Calculated properties

## RhIBr₂ (C2/m, no. 12)
r2SCAN+rVV10 results
electron occupation of the 4d subshell per rhodium atom: 7.9
occupied Rh 4d band centre relative to the VBM: -2.46 eV
electron occupation of the 5p subshell per iodine atom: 5.0
occupied I 5p band centre relative to the VBM: -2.58 eV
electron occupation of the 4p subshell per bromine atom: 5.2
occupied Br 4p band centre relative to the VBM: -3.11 eV

## SrInGe (C2/m, no. 12)
r²SCAN results
electron occupation of the 5s subshell per indium atom: 1.2
centre of gravity of the occupied In 5s states with respect to the Fermi energy: -5.97 eV
electron occupation of the 5p subshell per indium atom: 2.1
centre of gravity of the occupied In 5p states with respect to the Fermi energy: -3.54 eV
electron occupation of the 4s subshell per germanium atom: 1.5
centre of gravity of the occupied Ge 4s states with respect to the Fermi energy: -8.41 eV

## Y3Pd2CuAl3 (P-62m)
r²SCAN results
electron occupation of the 4d subshell per yttrium atom: 2.1
centre of gravity of the occupied Y 4d states with respect to the Fermi energy: -2.35 eV
electron occupation of the 4d subshell per palladium atom: 9.3
centre of gravity of the occupied Pd 4d states with respect to the Fermi energy: -3.62 eV
electron occupation of the 3d subshell per copper atom: 9.7
centre of gravity of the occupied Cu 3d states with respect to the Fermi energy: -3.63 eV

## C₅H₁₁Cl₂O₃V (P1̄, no. 2)
r2SCAN+rVV10 results
electron occupation of the 3d subshell per vanadium atom: 3.1
occupied V 3d band centre relative to the VBM: -3.05 eV
electron occupation of the 1s subshell per hydrogen atom: 0.7
occupied H 1s band centre relative to the VBM: -4.38 eV
electron occupation of the 2p subshell per carbon atom: 3.0
occupied C 2p band centre relative to the VBM: -3.94 eV

## Cd(BF₄)₂ (C2/c, no. 15)
r²SCAN results
electron occupation of the 4d subshell per cadmium atom: 10
occupied Cd 4d band centre relative to the VBM: -4.32 eV
electron occupation of the 2p subshell per boron atom: 0.8
occupied B 2p band centre relative to the VBM: -4.15 eV
electron occupation of the 2p subshell per fluorine atom: 5.6
occupied F 2p band centre relative to the VBM: -1.95 eV

## SrRh₂GeSi (P4/nmm, no. 129)
r²SCAN results
electron occupation of the 3p subshell per silicon atom: 2.9
centre of gravity of the occupied Si 3p states with respect to the Fermi energy: -3.66 eV

## La2Pd5Zn (I4mm)
r²SCAN results
electron occupation of the 3d subshell per zinc atom: 10
centre of gravity of the occupied Zn 3d states with respect to the Fermi energy: -7.46 eV

## YSc2IrO8 (Cmmm)
r²SCAN results
electron occupation of the 4d subshell per yttrium atom: 1.1
centre of gravity of the occupied Y 4d states with respect to the Fermi energy: -3.05 eV
electron occupation of the 3d subshell per scandium atom: 1.2
centre of gravity of the occupied Sc 3d states with respect to the Fermi energy: -2.77 eV
electron occupation of the 5d subshell per iridium atom: 5.9
centre of gravity of the occupied Ir 5d states with respect to the Fermi energy: -5.76 eV